Computed values

| compound | space group | case | method | remark | result |
|---|---|---|---|---|---|
| amorphous indium gallium zinc oxide (In:Ga:Zn = 1:1:2 in atomic ratio) with interstitial oxygen | - | at a site where it rests at charge 0 as a peroxide ion, with O bonded to Ga at 1.96 Å, Zn at 2.06 Å, and O bonded to Ga at 1.88 Å, Zn at 1.93 Å, Fermi level at the conduction band minimum, against ½O2 | r²SCAN | a learned potential made the glass; not checked against measurements, and a related check on crystals missed; one site in one model | formation energy (charge -2) -1.50 eV |
| wurtzite AlN with 8.33% Zn and 8.33% Ti on the cation sublattice | - | (0001) film at -2% biaxial strain, one quasi-random Al40Zn4Ti4N48 cell | r²SCAN+rVV10 | this method missed its lab check | optical permittivity perpendicular to c 4.67; optical permittivity along c 5.09 |
| Sc2BC2 | I4/mmm | r2SCAN structure | HSE06 + Boltzmann transport with a constant mean free path | the same calculation in r2SCAN missed its lab check | apparent carrier density from the size of the mean Hall coefficient at 295 K 41.8 ×10²² cm⁻³; Hall mobility at 295 K per nm of mean free path 0.0919 cm²/(V s) |
| Ru(0001) (clean surface) | - | reaction [CH3S]* + HfCp(NMe2)3 → NMe2* + [CH3S]Hf(C5H5)(NMe2)2 (HfCp(NMe2)3 = (cyclopentadienyl)tris(dimethylamido)hafnium) at a full inhibitor layer of methanethiol (bound by MeSH → CH3S* + ½ H2; 6.3 per nm²), 1.57 nm² cell, gas at 10 Pa | transition-state theory on optB88-vdW//r²SCAN+rVV10 | not checked against measurements; from a constrained structure, not a true saddle; with estimated vibrations | log10 of the rate constant of the reaction from the adsorbed state in s⁻¹ (250 °C) -22.8 |
| amorphous HfO2 between TiN(001) electrodes with 5.2 more O per nm² | - | Ti on Hf's site (2.6 Å into the amorphous HfO2 from the electrode's outer plane; nearest its centre are Ti at 0.0 Å, O at 1.8 Å and O at 2.0 Å) in a stack | PBEsol on r²SCAN geometries | atoms' shifts narrowly missed their lab check; one small model of the interface; the stack has a lower, rebuilt form | initial-state O 1s binding-energy shift caused by the defect (one atom 2.9 Å from the defect's centre) -0.14 eV; initial-state O 1s binding-energy shift caused by the defect (one atom 3.0 Å from the defect's centre) -0.02 eV; initial-state Hf 4f binding-energy shift caused by the defect (one atom 3.2 Å from the defect's centre, the lower in value of 2 sorts there) 0.06 eV; initial-state Hf 4f binding-energy shift caused by the defect (one atom 3.2 Å from the defect's centre, the higher in value of 2 sorts there) 0.23 eV; initial-state Ti 2p binding-energy shift caused by the defect (one atom 3.2 Å from the defect's centre) -0.01 eV; initial-state Ti 2p binding-energy shift caused by the defect (one atom 3.3 Å from the defect's centre) 0.01 eV |
| MoP | P-6m2 | free-standing 1.58 nm diameter [2-1-10] nanowire, 44 atoms per repeat, as Mo22P22 | r²SCAN | magnetic here, unlike the bulk, perhaps spuriously; functionals differ widely on its moments | density of states at the Fermi level 0.559 states/(eV atom) |
| gas-phase dissociation TaF5(PH3)⁺ (in loosely held pieces) → TaF5⁺ + PH3 | - | - | ωB97M-V//ωB97X-D3(BJ) | not checked against measurements | dissociation energy at 0 K 4.08 eV |
| surface reaction cyclo[C(CCH)CHCH(O)CHCHCH](ads) → cyclo[C(CC)CHCH(O)CHCHCH](ads) + H(ads) on Mo(111) | - | - | optB88-vdW//rev-vdW-DF2 | not checked against measurements | reaction energy (each species adsorbed separately) -0.58 eV |
| amorphous Ga2O3 (a-Ga2O3) | - | O vacancy (charge +1; the missing O was bonded to 3 Ga; nearest metals Ga at 1.8 Å, Ga at 2.1 Å, Ga at 3.0 Å, Ga at 3.2 Å and Ga at 3.3 Å) | LAK on r²SCAN geometries | not checked against measurements; a learned potential made the glass; this form is never the stable one in HSE06 | standard deviation of the whole ESR pattern from In, Ga and H hyperfine splittings 138.9 mT; standard deviation of the whole ESR pattern from In, Ga and H hyperfine splittings (without the nucleus that adds most) 2.4 mT; participation ratio of the spin (as a share of a cell of about 180 atoms) 0.021 |
| HfO2 (Pca2₁) doped with Si at 6.25% of the cation sublattice | - | (001) film at +1% biaxial strain, one quasi-random Hf30Si2O64 cell, uniform polarization reversal through the tetragonal structure | GGA-PBEsol | not checked against measurements; the polar phase is strongly distorted; the tetragonal structure is distorted | energy of the reversed state relative to the start, with the dopants left in place 12.7 meV per formula unit; spontaneous polarization (half the charge switched along c) 36.7 μC/cm² |
| wurtzite AlN | P63mc | vacancy on N's site, charge +1, no free-carrier scattering, 1e20 defects/cm³, 300 K, relaxation-time approximation | r²SCAN + T-matrix and Boltzmann transport | this method missed its lab check on dopants that give free carriers; the defect's scattering is probably a little low; a lower structure may have been missed; this charge state may not be the stable one | phonon frequency (below which 50% of the heat is carried) 3.4 THz; phonon mean free path (below which 50% of the heat is carried) 600 nm |
| surface step CH3CHO* + O* → CH3CO* + OH* on the (110) face of tungsten | - | - | r²SCAN+rVV10//rev-vdW-DF2 | the same calculation in rev-vdW-DF2 missed its lab check | activation barrier from the separately adsorbed reactants 1.62 eV |
| methylated amorphous SiO2 (a model of SiOCH), with 2.8 Si-CH3 and 1.4 OH per nm² | - | reaction O-[C3H9Si]* + Ru(acac)2(CO)2 → O-Ru(acac)(CO)2* + [C3H9Si]acac (Ru(acac)2(CO)2 = bis(acetylacetonato)dicarbonylruthenium) at a full inhibitor layer of (dimethylamino)trimethylsilane (bound by SiMe3(NMe2) + H* → SiC3H9* + C2H7N; 0.7 per nm²), 1.45 nm² cell, gas at 10 Pa | transition-state theory on ωB97M-V//r²SCAN+rVV10 | not checked against measurements; one patch of a glass that a learned potential made; the slab may have a lower form; with estimated vibrations | log10 of the net rate per site in s⁻¹, ignoring competing reactions (150 °C) -29.2; log10 of the net rate per site in s⁻¹, ignoring competing reactions (250 °C) -24.2; log10 of the net rate per site in s⁻¹, ignoring competing reactions (350 °C) -20.8 |
| La2Pd2Pb | No. 127 | r2SCAN structure | HSE06 + Boltzmann transport with a constant mean free path | not checked against measurements | transverse orbital magnetoresistance Δρ/ρ (averaged over three axes, with field times mean free path at 100 T nm) 1.8 %; transverse orbital magnetoresistance Δρ/ρ (averaged over three axes, with field times mean free path at 1000 T nm) 47 %; longitudinal orbital magnetoresistance Δρ/ρ (averaged over three axes, with field times mean free path at 100 T nm) 0.77 %; longitudinal orbital magnetoresistance Δρ/ρ (averaged over three axes, with field times mean free path at 1000 T nm) 9.0 % |
| Ta2Si | No. 140 | 0.2 at.% excess Ta | r²SCAN + dilute-defect thermodynamics | this method missed its lab check on diffusion in compounds; a lower path may exist | effective activation energy at 300 °C of diffusion by the Si antisite-vacancy pair, formation plus migration (along c) 12.34 eV |
| cubic InP | No. 216 | indium-site hafnium (HfIn), charge +1, no free-carrier scattering, 1e20 defects/cm³ | r²SCAN + T-matrix and Boltzmann transport | this method missed its lab check on dopants that give free carriers; the defect's scattering is probably a little low | reduction of the lattice thermal conductivity at 300 K 51 %; added thermal resistivity at 300 K 16 m K/kW |
| adsorption system of RuO4 on hydroxylated ZrO2(-111) (monoclinic phase), 4.5 bridging OH nm^-2 | - | coverage 0.75 per nm², intact | r²SCAN+rVV10 | a bond of the surface opens | shortest bond from adsorbate O to surface Zr 2.18 Å; shortest bond from adsorbate Ru to surface O 2.12 Å; shortest hydrogen bond (O-H···O, from the surface's H to the acceptor) 1.83 Å; largest change in Ru-O bond length on adsorption 0.113 Å |
| aqueous conversion of [Zn(HPO4)(H2O)5] (octahedral, singlet, ligand bound by 1 phosphoryl O, protonated at phosphoryl O) to [Zn(HPO4)(H2O)3] (tetrahedral, singlet, ligand bound by 1 phosphoryl O, protonated at phosphoryl O) | - | balanced by liquid water; ligand, in any protonation state: phosphate | PBE0-D3(BJ)/SMD//B3LYP-D4 with no outer waters | not checked against measurements | standard Gibbs energy change at 25 °C 14.7 kJ/mol |
| fcc Rh(001) junction with an O areal density of 6.9 × 10¹⁸ m⁻² between the two Rh leads | - | listed from the bottom up, close-packed rows parallel | r²SCAN | this method missed its lab check; an idealized interface; the parted faces rebuild; it has moments that may be an artifact; a lower structure may exist | work of separation (at the weakest cut) 3.01 J/m² |
| β-Si3N4(0001) (NH2: 6.0 nm⁻², NH: 6.0 nm⁻²) | - | etch step (*N)2SnF2 + HCl(g) → (*N)SnClF2 + *NH (HCl breaking the Sn-N back bond; once the site has reacted with 1 HF; Sn in place of the reacting Si atom; the site also has a dative bond to *NH2), 1.50 nm² cell | transition-state theory on r²SCAN+rVV10 | this method missed its lab check on barriers; a higher saddle may lie on the way; a lower adsorbed state, with the proton already passed, may exist; a proton is already shared or passed in the adsorbed state | log10 of the rate constant of crossing the barrier in s⁻¹ (from the adsorbed state, 25 °C) -35.3; log10 of the rate constant of crossing the barrier in s⁻¹ (from the adsorbed state, 250 °C) -14.8; log10 of the rate constant of crossing the barrier in s⁻¹ (from the adsorbed state, 600 °C) -3.7 |
| phenol adsorbed on amorphous Al2O3 with 7.2 OH per nm² | - | coverage 0.90 per nm², intact | r²SCAN+rVV10 | one small patch, and a learned potential made the glass; the surface is metastable, as it has a lower form | deformation energy of the surface 0.30 eV; deformation energy of the adsorbate 0.09 eV; interaction energy of the deformed adsorbate and surface -1.58 eV; nonlocal dispersion term of the adsorption energy -0.42 eV |
| Cu3Sn | No. 194 | - | GGA-PBEsol | - | lattice constant a 5.4878 Å; lattice constant c 4.2437 Å |
| Zr(NEtMe)4 adsorbed on bare TiN(100) | - | coverage 0.56 per nm², intact | r²SCAN+rVV10 | - | deformation energy of the surface 0.67 eV; deformation energy of the adsorbate 1.98 eV; interaction energy of the deformed adsorbate and surface -5.62 eV; nonlocal dispersion term of the adsorption energy -1.45 eV |
| perovskite modification of LaScO3 | - | (111) film at 0% biaxial strain, space group P21/c, pseudocubic axes a ≤ b ≤ c | LDA | the same calculation in PBEsol on the r2SCAN+rVV10 structure missed its lab check; functionals give different space groups | optical permittivity along a 5.00; optical permittivity along b 5.15; optical permittivity along c 5.15 |